YZrCl2, sheet, +1.2% biaxial strain in its plane by r²SCAN (remark: doubtful) => vacuum work function 4.9 eV
PdAg7 (Pmm2, No. 25) by PET-OMAD-S (machine-learned potential) => V/N 16 Å³/atom